Computed values

When TlBiCuCl6 in C2 is calculated with r2SCAN+U+rVV10, the energy of formation is -1.0 eV/atom.
We ran r2SCAN on SrPd7Sb2P2 in C2/m and found that its energy of formation is -0.6 eV/atom.
When Li2Np2VS6 in C2/m is calculated with r2SCAN, the energy of formation is -1.7 eV/atom.
We ran r2SCAN+U on CsRb2PuCl5 in Immm and found that its energy of formation is -2.2 eV/atom.
We ran r2SCAN on Mn2CuAu9 in P4/mmm and found that its energy of formation is -0.1 eV/atom.
We ran r2SCAN+rVV10 on NaMgIn2Br5 in Cmc21 and found that its energy of formation is -1.2 eV/atom.
We ran r2SCAN on Ag2Au5Zn4 in P-1 and found that its energy of formation is -0.1 eV/atom.
We ran r2SCAN on LuCuW2O8 in P2/c and found that its energy of formation is -2.5 eV/atom.